r2SCAN meta-GGA predicts that an Os atom occupying a Ru lattice site in skutterudite BaRu4Sb12 (1 in 8) has a substitution energy E_sub of 0.67 eV. HSE06 hybrid DFT predicts that Li2BaSrBi2 (space group P-3m1) has a calculated minimum vertical band gap of 1.166 eV.